Calculated properties

At the SevenNet-0+D3(BJ) (machine-learned potential) level, K2SnO3 (space group No. 62) shows a heat of formation of -1.77 eV atom⁻¹.
At the SevenNet-0 (machine-learned potential) level, MgZn2O3 (space group No. 146) shows a heat of formation of -1.87 eV atom⁻¹.
At the WC level, LaY5Ta2O14 (space group No. 12) (remark: doubtful: it includes the strain energy of another functional's geometry) shows a heat of formation of -3.49 eV atom⁻¹.
According to MACE-MPA-0 (machine-learned potential), YLuO3 (space group No. 156) has a heat of formation of -3.70 eV atom⁻¹.
According to MS2, a freestanding sheet of SnPtS4 (space group No. 12) (1L nanosheet) (remark: doubtful: it includes the strain energy of another functional's geometry) has a heat of formation of -0.44 eV atom⁻¹.
At the RPBE+D3 level, GeSiO4 (space group No. 4) (remark: doubtful: it includes the strain energy of another functional's geometry) shows a heat of formation of -2.02 eV atom⁻¹.
According to PBE+D3(BJ), HfPt2Se3S2Te (space group No. 8) has a heat of formation of -0.64 eV atom⁻¹.
According to PET-MAD-S 1.6 (machine-learned potential), a sheet of Bi2Sb4Se9 has a heat of formation of -0.31 eV atom⁻¹.
According to DFT-r2SCAN, YScGeSiO7 (space group No. 1) (remark: doubtful: it includes the strain energy of another functional's geometry) has a heat of formation of -3.16 eV atom⁻¹.
At the DFT-r2SCAN level, WMoO6 (space group No. 31) (remark: doubtful: it includes the strain energy of another functional's geometry) shows a heat of formation of -2.15 eV atom⁻¹.
At the rSCAN level, Pb5Se3Te2 (space group No. 12) (remark: doubtful: it includes the strain energy of another functional's geometry) shows a heat of formation of -0.60 eV atom⁻¹.
According to DFT (LDA), a sheet of MgZnAsCl (space group P3m1) (1 layer) (remark: doubtful: it includes the strain energy of another functional's geometry) has a heat of formation of -0.69 eV atom⁻¹.